[r2SCAN+rVV10] bare Cu(111), C atom (bonded to 2 H, N and C; one of 2 alike) of intact adsorbed SiH3(NEt2), coverage 1.14 per nm²: smallest bonded C–H distance = 1.09 Å, C-H bond length (max) = 1.10 Å, d_C-N = 1.48 Å, bond distance R(C–C) = 1.52 Å, height h above the top non-H atom of the adsorbate-free slab = 2.9 Å
[r2SCAN meta-GGA] a-InZnO (In:Zn = 1:2), Zn atom (bonded to 4 O; 2.79 Å from the defect) at interstitial H (charge +1; as a hydroxyl; nearest metals Zn at 2.4 Å, Zn at 2.5 Å, Zn at 2.6 Å, Zn at 2.7 Å and In at 2.7 Å) (remark: not checked against measurements; a learned potential made the glass; without the cell's charged background, about 0.2 eV higher per unit of positive charge; with the core hole its sign may differ): initial-state Zn 1s core-level shift (CLS) from the mean Zn binding energy in the defect-free film = 0.27 eV, Zn 1s BE shift (initial state only, same atom, defective minus pristine) = 0.18 eV
[harmonic transition-state theory on rev-vdW-DF2] surface reaction Mo(C6H6)(CO)3(ads) → Mo(C6H6)(CO)2(ads) + CO(ads) on Mo(110) at an initial CO coverage of 9.1 nm⁻², simulation cell of 1.75 nm² in the surface plane (remark: this method missed its lab check on clean surfaces' barriers; the barrier may be too high, as the path starts above the reactants' lowest state; may be too fast, as any rise to the separated fragments isn't counted): lg(k_fwd/s⁻¹) at 200 °C = -4.8, lg(k_fwd/s⁻¹) at 300 °C = -1.5, lg(k_fwd/s⁻¹) at 400 °C = 0.8
[r2SCAN+rVV10] Re3 cluster on Al(111), lowest-energy structure found, unreacted with the surface (remark: this method missed its lab check; rests on an intact structure that is metastable against reacting with the surface): energy per atom to break the cluster up completely into isolated adatoms on the surface = 1.27 eV, energy cost of splitting off one atom as an isolated adatom = 1.92 eV, E_f/atom, referenced to the bulk metal = 2.57 eV, energy released per atom on forming the adsorbed cluster from free gas-phase atoms (positive if exothermic) = 5.39 eV
[DFT-LDA] Zn/La co-doped BaZrO3 perovskite (1 Zn replacing Zr and 2 La replacing Ba per 8 f.u.), minimum-energy configuration among those sampled, fully optimized, P1 symmetry, a ≤ b ≤ c in pseudocubic notation (remark: not checked against measurements): a = 4.095 Å, unit cell parameter b = 4.110 Å, lattice constant c = 4.114 Å, volume per formula unit = 69.24 Å3, mean octahedron–anion–octahedron bond angle = 161.7 deg, max. cell-angle deviation from 90° = 0.1 deg
[r2SCAN molecular dynamics] monolayer hexagonal BN (h-BN), freestanding, one impact of a neutral 35 eV Ar atom, θ = 0°, impact parameters 0.71 Å to the topmost B and 0.73 Å to the topmost N, T = 0 K, depth z positive into the slab from the highest host atom, z < 0 above it (remark: one trajectory, not a mean): instantaneous penetration depth of the projectile at 64.5 fs = -0.52 Å, instantaneous penetration depth of the projectile at 105 fs = -0.92 Å, instantaneous penetration depth of the projectile at 141.1 fs = -1.44 Å, instantaneous penetration depth of the projectile at 176 fs = -2.01 Å, instantaneous penetration depth of the projectile at 208 fs = -2.56 Å
[r2SCAN with a full core hole] a-InZnO (In:Zn = 2:1), O atom (of those within 4 Å) whose 1s level changes most at an O vacancy (charge +2) (remark: such values missed their lab check; a learned potential made the glass; some sites aren't minima in HSE06; some sites include a lasting rearrangement of the glass): variability (1 SD) of the shift in the intensity-weighted mean energy of the O K-edge absorption across 35 sites = 0.23 eV, mean O K-edge XAS centroid shift for the 4 sites bonded to 2 In and 1 Zn, relative to the same atom in the defect-free structure = -0.27 eV, mean O K-edge XAS centroid shift for the 3 sites bonded to 2 In and 2 Zn, relative to the same atom in the defect-free structure = 0.13 eV, O K-edge NEXAFS centroid shift from the defect-free reference at the same atom, averaged over 4 sites with 3 In nearest neighbors = 0.03 eV, mean O K-edge XAS centroid shift for the 9 sites bonded to 3 In and 1 Zn, relative to the same atom in the defect-free structure = -0.07 eV, O K-edge NEXAFS centroid shift from the defect-free reference at the same atom, averaged over 12 sites with 4 In nearest neighbors = -0.25 eV
[r2SCAN meta-GGA] cubic trimolybdenum silicide (Mo3Si) (Pm-3n, No. 223), dissolved Au, chemical-potential range limited by precipitation of the pure elements or by vacancies forming spontaneously, without other compounds as competing phases (remark: not checked against measurements): equilibrium activation energy for diffusion by the interstitial mechanism, relative to its most stable site (Mo-rich limit) = 8.23 eV, equilibrium activation energy for diffusion by the interstitial mechanism, relative to its most stable site (Si-rich limit) = 6.91 eV
[HSE06 hybrid DFT] alpha-quartz germanium(IV) oxide, Al dopant on a Ge site paired with an Al dopant on a Ge site, ground-state configuration in each charge state (remark: the supercell may bias an open shell's anisotropy; not checked against measurements): algebraically smallest eigenvalue of Pij, the elastic dipole tensor, in the -1 charge state with EF at the valence-band edge (positive if the crystal expands) = -0.2 eV, elastic dipole tensor, middle principal component, q = -1, EF at VBM, positive if the defect expands the lattice = 2.7 eV, elastic dipole tensor, max. principal value (q = -1, EF at VBM, > 0 for expansion) = 4.2 eV
[r2SCAN+rVV10 on rev-vdW-DF2 geometries] pristine α-Al2O3(1-102), ordered monolayer of C6H6O (R-OH → RO* + H*, R = phenyl, H* on a surface anion), 2.74 × 10¹⁴ molecules/cm², 2 per cell (remark: this kind of calculation missed its lab check; such changes were mostly too negative): work function shift relative to the uncoated surface, from the vacuum potential step in the absence of band bending = -0.34 eV
[B3LYP-D4/C-PCM with 12 explicit outer waters] [WO(C3H2O4)(OH)(H2O)2] in aqueous solution, octahedral, doublet, ligand bound by 2 carboxyl O; ligand, in any protonation state: malonate: dav(W–O_carboxyl) = 2.056 Å, average W–O distance to the oxo ligands = 1.726 Å, ⟨r(W–OOH)⟩ = 1.944 Å, average tungsten–water bond length = 2.170 Å, number of hydrogen bonds donated to outer-sphere water molecules = 5, number of H-bonds accepted by the solute from the outer waters = 5
[r2SCAN meta-GGA] MoP (P-6m2), free-standing 3.02 nm thick (0001) film, 19 atomic layers, both faces Mo-terminated, with 5.5 O atoms/nm² adsorbed in an ordered layer on the top face: adsorbate height h_O measured from the film's topmost atom = 1.08 Å, d_min(O_ads–Mo) = 2.01 Å
[LC-ωPBE-D3(BJ)/SMD//B3LYP-D4] breaking of the Zr-O bond in a cluster model of ZrO2, ZrF3-OZr(OH)3, by HF with H3O⁺ participation in the aqueous phase, 3 additional H2O treated explicitly, pre-associated etchant at 1 mol dm⁻³, initial addition of the new group to the metal as an alternative to the lowest route found (remark: this method missed its lab check; the metal has fewer neighbors than in many solids, so may react far more easily than its film; the metal may hold too few waters; ωB97M-V's barriers on metals are below measured ones; forms with a further bridge, which can be much lower, were left out): Gibbs free energy of activation ΔG‡ at 25 °C for the greatest climb from the reactants or any previously reached minimum = 43.3 kJ/mol
[HSE06 hybrid DFT] 4H-carborundum, Ti dopant on a Si site paired with O in an interstitial position, ground-state configuration in each charge state (remark: a charge isn't stable at this strain; not checked against measurements): strain-induced shift in formation energy under -2% in-plane biaxial strain on (001), q = +1, EF = E_VBM = 1142 meV
[DFT-LDA] Zn-substituted SrZrO3 perovskite (1 Zn replacing Zr, 1 O vacancy, 8-f.u. cell), lowest-energy configuration found, zero stress, space group P1, pseudocubic axes a ≤ b ≤ c, single-domain response at 0 K and constant strain (remark: the same calculation in r2SCAN+rVV10 missed its lab check): static relative permittivity εr (lowest principal value) = 24.5, median eigenvalue of the static permittivity tensor εs = 27.7, static dielectric constant εs (largest principal component) = 32.1
[HSE06 hybrid DFT] cubic La2O3 (Ia-3), F on O's site, with the pure elements as reservoirs (remark: not checked against measurements): defect formation enthalpy with the Fermi energy at midgap = -1.68 eV, energetically most favorable charge state, Fermi level halfway between VBM and CBM = 1 e, defect formation energy of the +1 charge state for EF at the valence band edge = -4.15 eV, defect formation energy of the 0 charge state for EF at the valence band edge = 0.27 eV